TlAgSe [P4/mmm], at 15 GPa by GGA-PBEsol => lattice constant a 3.497 angstrom, c-axis length 5.459 angstrom, theoretical density 9.730 g cm⁻³, mean nearest-neighbor separation 2.558 angstrom, average of the 2 shortest interatomic distances from the Tl site 2.730 angstrom; vs expt.: TlAgSe (TiNiSi type, Pnma) at ambient pressure: density = 8.93 g/cm³ (X-ray diffraction)
trigonal Pb<sub>2</sub>Si<sub>4</sub>C<sub>3</sub>Ge<sub>3</sub> [P3m1, No. 156] by rev-vdW-DF2 => theoretical density 6.279 g cm⁻³, mean nearest-neighbor separation 2.200 angstrom, lattice constant a 3.168 angstrom, c-axis length 23.75 angstrom, mean first-shell distance at the Pb site 3.148 angstrom
epsilon-In<sub>2</sub>S<sub>3</sub>, +1.6% (0001) biaxial strain by GGA-PBE => minimum optical phonon frequency ω<sub>min</sub> at the Γ point (imaginary modes negative) 59.13 1/cm
triclinic Sn<sub>2</sub>Si<sub>7</sub>C [P1, No. 1], -1.2% (001) biaxial strain by r²SCAN => lattice constant a 3.776 angstrom, unit cell dimension b 5.380 angstrom, c-axis length 10.26 angstrom, theoretical density 3.748 g cm⁻³, mean nearest-neighbor separation 2.226 angstrom, shortest Si–neighbor distance in the first coordination shell 1.916 angstrom
Ba3SrHf2O8 [Amm2] by GGA-PBEsol => reciprocal of the direction-averaged inverse hole effective mass 1.562 m_e
hexagonal Cu<sub>7</sub>AuIn<sub>4</sub> [P-6m2, No. 187], pressure: 8 GPa by GGA-PBEsol => lattice constant a 4.374 angstrom, c-axis length 10.51 angstrom, theoretical density 10.50 g cm⁻³, mean nearest-neighbor separation 2.535 angstrom, mean first-shell distance at the Cu site 2.775 angstrom
orthorhombic RhCu<sub>2</sub>Al<sub>3</sub> [Fmm2, No. 42] by SevenNet-l3i5 (machine-learned potential) => heat of formation -0.37 eV per atom
tetragonal CaCuO<sub>2</sub> [P4/mmm, No. 123] by LDA => heat of formation -2.08 eV per atom
CoTaSe2Te2 [P-6m2] by r²SCAN+rVV10 => heat of formation -0.46 eV per atom
Al by r²SCAN => DOS at the Fermi level 0.361 states/eV per atom, Fermi velocity averaged over the Fermi surface 15.05 10⁵ m/s
ScBiSb<sub>2</sub>Te<sub>6</sub>, 2D slab, in-plane ε<sub>xx</sub> = ε<sub>yy</sub> = +0.5% by GGA-PBEsol => energy relative to the unstrained structure 0.340 meV per atom, avg. in-plane σ<sub>2D</sub> (tension > 0) 0.350 N/m
GaSbSe3, sheet by r²SCAN => E<sub>vac</sub> − E<sub>F</sub> 5.29 eV